First-principles data

At the PBEsol ΔSCF on r2SCAN+rVV10 geometries level, a surface W atom (bonded to H and 10 W, and to S of the adsorbate; 0.1 Å above the adsorbate-free surface's top heavy atom) beside reacted MeSH (split into CH3S (on W) and H (on W)) on bare W(110) (coverage 0.88 per nm²) (remark: its lab check passed, but had no case like this; other products may be lower) shows a core-level W 4f7/2 binding energy (from the Fermi level, calibrated to one measured line) of 31.33 eV and a core-level W 4f7/2 binding-energy shift (relative to the substrate's own line) of -0.06 eV.
At the ωB97X-D3(BJ) level, the gas-phase protolysis Ir(EtCp)(cod) + N2H4 → Ir(NH2NH)(cod) + EtCpH (EtCpH: 1-ethylcyclopentadiene, cod: 1,5-cyclooctadiene) shows a reaction entropy at 298 K and 1 bar of 27.8 J/(mol K) and a zero-point contribution to the reaction enthalpy of -4.0 kJ/mol.
At the HSE06 ΔSCF on r2SCAN+rVV10 geometries level, a surface C atom (bonded to 3 H, and to C of the adsorbate; 1.0 Å above the adsorbate-free surface's top heavy atom) beside reacted hexafluorobutadiene (turned into C5H3F6 (with CH3 from the slab, on Si)) on CH3-terminated α-cristobalite SiO2(101) (4.9 Si-CH3/nm²) (coverage 0.61 per nm²) (remark: its lab check passed, but had no case like this; other products may be lower) shows a core-level C 1s binding energy (from the vacuum level of the adsorbate-free surface, calibrated to one measured line) of 290.38 eV.
At the detailed balance with unit sticking on optB88-vdW//rev-vdW-DF2 level, Si3H8(ads) on Mo3Si(110) with Si termination (remark: the same calculation in rev-vdW-DF2 missed its lab check on binding energies) shows a log10 of the desorption rate constant in s⁻¹ (200 °C) of -1.4, a log10 of the desorption rate constant in s⁻¹ (300 °C) of 2.2 and a log10 of the desorption rate constant in s⁻¹ (400 °C) of 4.7.
At the r2SCAN+rVV10//rev-vdW-DF2 level, the loss of one F atom from adsorbed SiHF2 to the Mo(110) surface, leaving SiHF* and F* (remark: not checked against measurements) shows a reaction energy (each species adsorbed separately) of -0.19 eV.
According to r2SCAN+rVV10, the reaction Si-H* + TiI4 → Si-I* + TiHI3 on Si(100)-(2×1):H with one H per dimer atom (1.18 nm² cell) (remark: this method missed its lab check on barriers) has an activation barrier (from the adsorbed state) of 1.06 eV and a transition-state energy (relative to the separated reactants) of 0.61 eV.
According to DFT-r2SCAN, the (210) surface of TiN in Fm-3m (16.1 Å slab, relaxed in the 1×1 cell, cut between atomic planes 0.95 Å apart, with Ti and N outermost on both sides, for the Ti atom 1.07 Å below the outermost atom) (remark: r2SCAN probably overstates the clean faces' magnetism) has an outward displacement from the bulk site of -0.12 Å, a lateral displacement from the bulk site of 0.10 Å, a Bader charge of 1.74 e and a shortest Ti-N distance of 1.972 Å.
According to LDA on PBEsol geometries, randomly placed Si vacancies in TaSi2 in P6222 (3.2 per 100 lattice sites, or 5% of the Si sites) has a density of states at the Fermi level of 0.31 states/(eV atom).
At the CCSD(T)//ωB97X-D3(BJ) level, RuBr(CO)3 → Ru(CO)3 + Br (gas phase) (remark: not checked against measurements) shows a bond dissociation energy at 0 K of 2.95 eV.
According to r2SCAN+rVV10, B-doped wurtzite GaN with B on 8.33% of cation sites ((0001) film at +2% biaxial strain, one quasi-random Ga44B4N48 cell, single domain) has a clamped-ion piezoelectric constant e33 of -0.79 C/m², an internal-strain part of the piezoelectric constant e33 of 1.71 C/m² and a clamped-ion elastic constant C33 of 458 GPa.
At the transition-state theory on rev-vdW-DF2//r2SCAN+rVV10 level, (cyclopentadienyl)tris(dimethylamido)hafnium adsorbed on a full inhibitor layer of pyrrole (bound by pyrrole → C4H4N* + ½ H2; 4.0 per nm²) on bare Cu(111) (1.48 nm² cell) (remark: not checked against measurements; with estimated vibrations) shows a Arrhenius activation energy of molecular desorption (250 °C) of 0.71 eV, a log10 of the rate constant of molecular desorption in s⁻¹ (150 °C) of 10.6 and a log10 of the rate constant of molecular desorption in s⁻¹ (250 °C) of 12.3.
According to optB88-vdW//rev-vdW-DF2, the reaction TaF5* + H* → TaF4* + HF* on Al-terminated Al3Ta(110) (remark: this method puts whole depositions too far uphill) has a reaction energy (each species adsorbed separately) of 1.32 eV.
At the DFT-r2SCAN level, V_O + 2 F near the a-HfO2/a-InGa3Zn2O8 interface (0.1 Å into the amorphous HfO2 from interface 2) (remark: one site in one model; the defect moves or rebonds away from this site; a lower structure may be missing; includes a wider rearrangement of the stack; not checked against measurements) shows a binding energy (positive if bound) relative to 2 free F atoms (Fermi level at the VBM of amorphous InGa3Zn2O8) of 5.45 eV.
At the rev-vdW-DF2 level, the reaction TiCl4* + SiI3* → TiCl3* + SiClI3* on Si-terminated TiSi(210) (axes b < c < a) (remark: this method puts whole depositions too far uphill; an adsorbate has partly split) shows a reaction energy (each species adsorbed separately) of 0.48 eV.
At the DFT-HSE06 level, interstitial H in ZnTe in F-43m (in its lowest form at each charge) (remark: not checked against measurements) shows a relaxation volume (charge +1, Fermi level at the valence band top) of 19.1 Å³, a relaxation volume (charge +1, Fermi level at the conduction band bottom) of 36.6 Å³, a slope of the formation energy with tensile biaxial strain in the (001) plane (charge +1, Fermi level at the valence band top) of -53 meV/%, a slope of the formation energy with tensile strain under uniaxial stress along [110] (charge +1, Fermi level at the valence band top, minimum over orientations) of -33 meV/% and a slope of the formation energy with tensile strain under uniaxial stress along [110] (charge +1, Fermi level at the valence band top, maximum over orientations) of -19 meV/%.
According to transition-state theory on r2SCAN+rVV10 (no better than guessing on published processes), the initial uptake of triisobutylaluminium with no inhibitor on pristine Mo(110) compared to a-SiO2 with a surface OH density of 4.1 per nm² (precursor at 10 Pa) (remark: this method missed its lab check on sticking probabilities; first steps on ideal surfaces, not a film's selectivity; one patch of a glass that a learned potential made; the slab has a lower form; this approach missed its lab check on selectivity; uptake on Mo(110) may be too high) has a log10 of the uptake rate on Mo(110) over that on SiO2 (150 °C) of 0.0, a log10 of the uptake rate on Mo(110) over that on SiO2 (250 °C) of 0.0 and a log10 of the uptake rate on Mo(110) over that on SiO2 (350 °C) of 0.0.
At the r2SCAN+rVV10 level, an adsorbed hydrogen atom on a freestanding β-Sb monolayer (remark: not checked against measurements) shows a binding energy of the free neutral atom to the sheet (positive if bound) of 1.25 eV.
At the DFT-PBEsol level, B-doped layered hexagonal Al0.67Sc0.33N (16.7% of cation sites, layers held flat) (clamped to the wurtzite phase's (0001) plane at 0% biaxial strain, one quasi-random Al24Sc16B8N48 cell) (remark: not checked against measurements) shows an energy relative to the wurtzite film of 192.6 meV per formula unit.
According to LAK on r2SCAN geometries, a Ga atom (bonded to 5 O at 1.86 to 2.05 Å) in amorphous InGaZnO4 (cooled at 270 K/ps) (defect-free, quenched sample 4) (remark: such values missed their lab check; a learned potential made the glass) has a quadrupole coupling C_Q of ⁷¹Ga of 7.6 MHz.
At the r2SCAN ΔSCF on r2SCAN+rVV10 geometries level, a surface Hf atom (bonded to 6 O, and to O of the adsorbate; 3.1 Å below the adsorbate-free surface's top heavy atom) beside intact adsorbed MoO2Cl2 on a-HfO2 functionalized with OH at 6.7 groups/nm² (coverage 0.84 per nm²) (remark: its lab check passed, but had no case like this; one small patch, and a learned potential made the glass; less sure for a transition metal in a compound) shows a core-level Hf 4f7/2 binding-energy shift (relative to the substrate's own line) of 0.58 eV, an initial-state part of the Hf 4f7/2 shift (relative to the substrate's own line) of 0.54 eV and a final-state (screening) part of the Hf 4f7/2 shift (relative to the substrate's own line) of 0.04 eV.
At the HISS + transition-state theory with a kT/h prefactor level, near-interface V_N, SiO2 on the polar faces of GaN (1.3 Å into the GaN from interface 1, the Ga face, (0001), of GaN against SiO2, total charge +1, reaction: the N vacancy + H2 → 2 H on its cations) (remark: one path at one site in one model; not checked against measurements) shows a log10 of the zero-point-corrected forward rate per second (at 125 °C) of -5.5, a log10 of the zero-point-corrected forward rate per second (at 400 °C) of 2.2, a log10 of the zero-point-corrected reverse rate per second (at 125 °C) of -15.2 and a log10 of the zero-point-corrected reverse rate per second (at 400 °C) of -3.5.
According to r2SCAN with HSE06 band edges, a boron dopant on an oxygen site (B_O) in orthorhombic HfZrO4 (HZO) in Cmmm, No. 65 (on the 4j site with 2 Hf + 1 Zr neighbours at a mean 2.10 Å) has a zero phonon line (hole capture at charge +3) of 2.96 eV, a relaxation energy (hole capture at charge +3) of 1.50 eV, a mean phonon energy (hole capture at charge +3) of 74 meV, a lower bound on the Huang Rhys factor (hole capture at charge +3) of 20.1, a classical barrier to nonradiative capture (hole capture at charge +3) of 0.36 eV and an emission width at 300 K (hole capture at charge +3) of 0.83 eV.
According to harmonic transition-state theory on rev-vdW-DF2, the elementary step SiCl3N(CH3)2* → SiCl2N(CH3)2* + Cl* at the Co/Si-terminated (110) surface of CoSi2 (remark: this method missed its lab check on barriers) has a log10 of the forward rate constant in s⁻¹ (200 °C) of 7.1, a log10 of the forward rate constant in s⁻¹ (300 °C) of 7.8, a log10 of the forward rate constant in s⁻¹ (400 °C) of 8.3, a log10 of the backward rate constant in s⁻¹ (300 °C, per site at unit coverages) of 0.6 and a log10 of the reaction probability per collision from the gas (300 °C) of -3.8.
According to DFT-PBEsol, Hf0.5Zr0.5O2:Si (6.25 cat%) in the monoclinic P21/c phase (clamped to the polar phase's (001) plane at +2% biaxial strain, in its own lowest orientation, one quasi-random Hf15Zr15Si2O64 cell) (remark: not checked against measurements) has a shortest edge of the pseudocubic cell of 5.103 Å, a middle edge of the pseudocubic cell of 5.118 Å and a longest edge of the pseudocubic cell of 5.388 Å.
According to DFT-HSE06, Se-site Sn in free-standing 2H-MoSe2 single layer (remark: such sites, shapes and spins missed their lab check) has a net spin moment (charge +1) of 1 μB, a distance from the Sn atom to its nearest neighbour, Mo (charge +1) of 3.04 Å, a Bader charge of the Sn atom (charge +1) of 0.56 e, a net spin moment (charge 0) of 2 μB, a distance from the Sn atom to its nearest neighbour, Mo (charge 0) of 2.97 Å and a Bader charge of the Sn atom (charge 0) of 0.45 e.
At the transition-state theory on r2SCAN+rVV10 level, the reaction [C4H9N]H* + HfCl4 → [C4H9N]HfCl3* + HCl at a full inhibitor layer of butylamine (bound by BuNH2 → C4H10N* + ½ H2; 2.5 per nm²) on clean Ru(0001) (1.57 nm² cell, gas at 10 Pa) (remark: not checked against measurements; from a constrained structure, not a true saddle; the products lie above the transition state; with estimated vibrations) shows a log10 of the prefactor of the reaction from the adsorbed state in s⁻¹ (250 °C) of 13.1 and a log10 of the rate constant of the reaction from the adsorbed state in s⁻¹ (250 °C) of -3.2.
According to RPBE, the (211) twin interface in C11b-type WSi2 (remark: not checked against measurements) has a work of separation of 2.84 J/m².
At the HSE06-D3(BJ)//r2SCAN+rVV10 level, a neutral Sc atom on Al's site in H-covered AlN(0001)-2×2 with N adatoms (1.00 nm² cell) (remark: r2SCAN+rVV10 missed its lab check) shows a segregation energy from the fifth atomic layer to the top atomic layer (a covered site) (negative if favourable) of 0.37 eV, a segregation energy from the fifth atomic layer to the top atomic layer (a site that bears an adatom) (negative if favourable) of -1.09 eV and a segregation energy from the fifth atomic layer to the third atomic layer (negative if favourable) of -0.89 eV.
According to DFT-r2SCAN, a N2 molecule at an interstitial site in amorphous InGaZnO with an In:Ga:Zn ratio of 2:1:1 (at a site beside a void where it rests at charge 0 as an N2 molecule, with N bonded to no metal, and N bonded to Zn at 2.43 Å, Fermi level at the conduction band minimum, against N2 gas) (remark: a learned potential made the glass; not checked against measurements; without dispersion; one site in one model) has a formation energy (charge 0) of 0.23 eV.
According to r2SCAN+rVV10, Ga/Ta co-doped tetragonal ZrO2 (P42/nmc) with 12.5% Ga and 12.5% Ta on the cation sites (stress-free, one quasi-random Zr24Ga4Ta4O64 cell) has an effective coordination number of Ga of 4.4, a mean bond length of Ga of 1.918 Å, an effective coordination number of Zr of 6.3, a mean bond length of Zr of 2.131 Å, an effective coordination number of Ta of 5.9 and a mean bond length of Ta of 2.011 Å.
At the dielectric-dependent range-separated hybrid r2SCAN level, vanadium on B's site in free-standing monolayer h-BN (remark: such values missed their lab check) shows a transition level above valence band (+1/0) of 2.04 eV, a transition level relative to the vacuum level (+1/0) of -5.81 eV, a transition level above valence band (0/-1) of 5.36 eV and a transition level relative to the vacuum level (0/-1) of -2.49 eV.
At the TASK level, hafnium on the zinc site near the interface of a-HfO2 on a-InGaZn4O7 (2.1 Å into the amorphous InGaZn4O7 from interface 1) (remark: one site in one model; shallow levels aren't counted) shows a stable charge across the gap of amorphous InGaZn4O7 of 2 e.